Calculated properties

ordered MnSe0.4S0.6 (C2) was studied in HSE06, where its calculated least direct gap equals 3.25 eV.
Within HSE06, Na3CoB2O6 (P-1) is found to have a calculated least direct gap of 2.52 eV.
CuCoMnF6 (P42nm) was studied in r2SCAN+U, where its calculated least direct gap equals 0.71 eV.
Within r2SCANh, Lu3Hf4Nb3O20 (P-1) is found to have a calculated least direct gap of 5.08 eV, a density of 8.70 g/cm³ and an energy above competing phases of 16 meV/atom.
Within HSEsol, BaBeGe2Te6 (P1) is found to have a calculated least direct gap of 1.49 eV and a density of 5.58 g/cm³.
Within HSE06, NbTl3O4 (Imm2) is found to have a calculated least direct gap of 3.68 eV.
WSnBa2O6 (R3) was studied in HSE06, where its calculated least direct gap equals 2.92 eV.
Within r2SCAN+U, FeNiRbF7 (Pc) is found to have a calculated least direct gap of 1.80 eV.
CuKS (R32) was studied in HSE06, where its calculated least direct gap equals 3.59 eV.
Within HSE06, BeLi2Ge (F-43m) is found to have a calculated least direct gap of 1.68 eV.
GaSnPN4 (I-4) was studied in HSE06, where its calculated least direct gap equals 4.05 eV.
Within HSE06, CaSrGe (Pnma) is found to have a calculated least direct gap of 0.88 eV.
Within HSE06, CdCs2GeCl6 (Fm-3m) is found to have a calculated least direct gap of 3.55 eV.
thallium(I) oxide (Tl2O) (P6_3mc) was studied in r2SCAN+rVV10, where its calculated least direct gap equals 0.92 eV.
La2ICl2 (C2/m) was studied in HSE06, where its calculated least direct gap equals 0.85 eV.
Within HSE06, scandium arsenate (ScAsO4) (I4_1/a) is found to have a calculated least direct gap of 5.82 eV.
Within HSE06, K2Ge4Se9 (P1) is found to have a calculated least direct gap of 2.07 eV.
SnAs2S (Pmn2_1) was studied in HSE06, where its calculated least direct gap equals 1.00 eV.
Within HSE06, tristrontium tungstate (Sr3WO6) (Fm-3m) is found to have a calculated least direct gap of 4.30 eV.
USc2GdO6 (Pmc2_1) was studied in r2SCAN+U, where its calculated least direct gap equals 1.39 eV.
NiRb2Cl6 (Fm-3m) was studied in HSE06, where its calculated least direct gap equals 1.69 eV.
Within PBE, AlO2H (R-3m) is found to have a calculated least direct gap of 5.81 eV.
Within HSE06, LaBa2SbO6 (R-3) is found to have a calculated least direct gap of 5.90 eV.
AuTlSe3 (C2/c) was studied in r2SCAN+rVV10, where its calculated least direct gap equals 1.22 eV.